r²SCAN+rVV10 shifted to the HSE06 gap predicts that LaAgSe2 (space group #6) has a static refractive index n(0) of 2.93, a high-frequency dielectric constant ε_∞ of 8.56, a real refractive index (589 nm) of 3.33, a zero-frequency electronic birefringence Δn(0) of 0.111, a birefringence value (Δn) at λ = 589 nm of 0.216 and a lowest photon energy with direct absorption coefficient α_dir ≥ 1 μm⁻¹ of 1.50 eV.

r²SCAN shifted to the HSE06 gap + spin-orbit coupling predicts that ordered PbTe0.5S0.5 (space group #166) has a static refractive index n(0) of 5.12, a high-frequency dielectric constant ε_∞ of 26.2, a real refractive index (589 nm) of 5.33, a zero-frequency electronic birefringence Δn(0) of 0.164, a birefringence value (Δn) at λ = 589 nm of 0.260 and a lowest photon energy with direct absorption coefficient α_dir ≥ 1 μm⁻¹ of 0.31 eV.

r²SCAN+rVV10 shifted to the HSE06 gap gives Cs4USe5 (space group #79) a static refractive index n(0) of 2.17, a high-frequency dielectric constant ε_∞ of 4.71, a real refractive index (589 nm) of 2.63, a zero-frequency electronic birefringence Δn(0) of 0.144, a birefringence value (Δn) at λ = 589 nm of 0.396 and a lowest photon energy with direct absorption coefficient α_dir ≥ 1 μm⁻¹ of 2.02 eV.

r²SCAN shifted to the HSE06 gap + spin-orbit coupling predicts that KHI (space group R3m) has a static refractive index n(0) of 1.73, a high-frequency dielectric constant ε_∞ of 3.00, a real refractive index (589 nm) of 1.77, a zero-frequency electronic birefringence Δn(0) of 0.014, a birefringence value (Δn) at λ = 589 nm of 0.014 and an Abbe number of 27.

r²SCAN shifted to the HSE06 gap predicts that bismuth sulfate (Bi2(SO4)3) (space group #167) has a static refractive index n(0) of 1.68, a high-frequency dielectric constant ε_∞ of 2.81, a real refractive index (589 nm) of 1.70, a zero-frequency electronic birefringence Δn(0) of 0.002, a birefringence value (Δn) at λ = 589 nm of 0.002 and an Abbe number of 37.

r²SCAN+U shifted to the HSE06 gap predicts that CoP2O7 (space group #2) has a static refractive index n(0) of 2.17, a high-frequency dielectric constant ε_∞ of 4.72, a real refractive index (589 nm) of 2.49, a zero-frequency electronic birefringence Δn(0) of 0.209, a birefringence value (Δn) at λ = 589 nm of 0.348 and a lowest photon energy with direct absorption coefficient α_dir ≥ 1 μm⁻¹ of 2.38 eV.

r²SCAN+rVV10 shifted to the HSE06 gap gives FrRbNaSb (space group #164) a static refractive index n(0) of 2.66, a high-frequency dielectric constant ε_∞ of 7.06, a real refractive index (589 nm) of 2.71, a zero-frequency electronic birefringence Δn(0) of 0.094, a birefringence value (Δn) at λ = 589 nm of 0.304 and a lowest photon energy with direct absorption coefficient α_dir ≥ 1 μm⁻¹ of 1.02 eV.

r²SCAN+U+rVV10 shifted to the HSE06 gap predicts that KNpVBr6 (space group P-31c) has a static refractive index n(0) of 1.76, a high-frequency dielectric constant ε_∞ of 3.11, a real refractive index (589 nm) of 1.79, a zero-frequency electronic birefringence Δn(0) of 0.049, a birefringence value (Δn) at λ = 589 nm of 0.057 and an Abbe number of 35.

r²SCAN shifted to the HSE06 gap + spin-orbit coupling predicts that Tl3IBr2 (space group P-3m1) has a static refractive index n(0) of 2.34, a high-frequency dielectric constant ε_∞ of 5.48, a real refractive index (589 nm) of 2.57, a zero-frequency electronic birefringence Δn(0) of 0.006, a birefringence value (Δn) at λ = 589 nm of 0.008 and a lowest photon energy with direct absorption coefficient α_dir ≥ 1 μm⁻¹ of 2.38 eV.

r²SCAN+rVV10 shifted to the HSE06 gap gives ordered Mg0.5Cd0.5Te (space group #8) a static refractive index n(0) of 2.46, a high-frequency dielectric constant ε_∞ of 6.04, a real refractive index (589 nm) of 2.69, a zero-frequency electronic birefringence Δn(0) of 0.006, a birefringence value (Δn) at λ = 589 nm of 0.020 and a lowest photon energy with direct absorption coefficient α_dir ≥ 1 μm⁻¹ of 2.44 eV.

r²SCAN shifted to the HSE06 gap + spin-orbit coupling predicts that KSnBi (space group P63mc) has a static refractive index n(0) of 4.26, a high-frequency dielectric constant ε_∞ of 18.1, a real refractive index (589 nm) of 3.83, a zero-frequency electronic birefringence Δn(0) of 0.977, a birefringence value (Δn) at λ = 589 nm of 1.180 and a lowest photon energy with direct absorption coefficient α_dir ≥ 1 μm⁻¹ of 0.25 eV.

r²SCAN shifted to the HSE06 gap gives Rb2AgYF6 (space group #14) a static refractive index n(0) of 1.48, a high-frequency dielectric constant ε_∞ of 2.19, a real refractive index (589 nm) of 1.49, a zero-frequency electronic birefringence Δn(0) of 0.001, a birefringence value (Δn) at λ = 589 nm of 0.001 and an Abbe number of 81.

r²SCAN shifted to the HSE06 gap predicts that SrZnCr2O8 (space group R-3) has a static refractive index n(0) of 2.17, a high-frequency dielectric constant ε_∞ of 4.71, a real refractive index (589 nm) of 2.26, a zero-frequency electronic birefringence Δn(0) of 0.055, a birefringence value (Δn) at λ = 589 nm of 0.065 and an Abbe number of 17.

r²SCAN shifted to the HSE06 gap predicts that Sr3Y2Ge3O12 (space group #230) has a static refractive index n(0) of 1.78, a high-frequency dielectric constant ε_∞ of 3.18, a real refractive index (589 nm) of 1.81, an Abbe number of 51, a lowest photon energy with direct absorption coefficient α_dir ≥ 1 μm⁻¹ of 5.26 eV and a calculated absorption threshold measured from the band-gap energy of 0.21 eV.

r²SCAN+rVV10 shifted to the HSE06 gap gives RbLiNpSe3 (space group Cmcm) a static refractive index n(0) of 2.33, a high-frequency dielectric constant ε_∞ of 5.43, a real refractive index (589 nm) of 2.63, a zero-frequency electronic birefringence Δn(0) of 0.277, a birefringence value (Δn) at λ = 589 nm of 0.536 and a lowest photon energy with direct absorption coefficient α_dir ≥ 1 μm⁻¹ of 2.15 eV.

r²SCAN+rVV10 shifted to the HSE06 gap gives C5H6N4OS (space group #15) a static refractive index n(0) of 1.91, a high-frequency dielectric constant ε_∞ of 3.63, a real refractive index (589 nm) of 2.00, a zero-frequency electronic birefringence Δn(0) of 0.429, a birefringence value (Δn) at λ = 589 nm of 0.549 and an Abbe number of 11.